{"formula": "F-43m CdSe(100) on F-43m InAs(100), fit 3", "xc": "hybrid DFT (HSE06)", "valence offset (film less substrate) [eV]": -0.58}
{"formula": "α-Pt2Si(112)/tetragonal Si3Ge(112) [diamond structure (110)] interface", "xc": "r²SCAN+rVV10 with HSE06 band edges", "remark": "this method failed a lab check: a barrier's change between two metals on one substrate", "electron barrier [eV]": 0.33, "hole barrier [eV]": 0.49}